Calculated properties

According to r2SCAN, monazite-(Nd) (neodymium phosphate) has a shortest P–O bond length of 1.53 Å and a shortest Nd–O bond length of 2.44 Å.
According to r2SCAN, CrGaO8Pt2 in Cmmm, #65 has a shortest Cr–O bond length of 1.91 Å, a shortest Ga–O bond length of 1.95 Å and a shortest Pt–O bond length of 1.97 Å.
According to r2SCAN+rVV10, Cd2SnGeAs4 in I-4 has a shortest Ge–As bond length of 2.44 Å, a shortest Sn–As bond length of 2.61 Å and a shortest Cd–As bond length of 2.63 Å.
According to r2SCAN+rVV10, CaSe4Sr3 in Cmmm, #65 has a shortest Ca–Se bond length of 3.03 Å and a shortest Sr–Se bond length of 3.08 Å.
At the r2SCAN level, CrNdOSe2 in C2/m, #12 shows a shortest Cr–O bond length of 1.99 Å, a shortest Nd–O bond length of 2.36 Å and a shortest Cr–Se bond length of 2.54 Å.
At the r2SCAN level, FeH6Sr2 in Fm-3m, #225 shows a shortest Fe–H bond length of 1.61 Å and a shortest Sr–H bond length of 2.63 Å.
According to r2SCAN, Hf3O8Zr in P1, #1 has a shortest Hf–O bond length of 2.03 Å and a shortest Zr–O bond length of 2.04 Å.
At the r2SCAN level, gugiaite (BeCa2O7Si2) shows a shortest Si–O bond length of 1.60 Å, a shortest Be–O bond length of 1.65 Å and a shortest Ca–O bond length of 2.35 Å.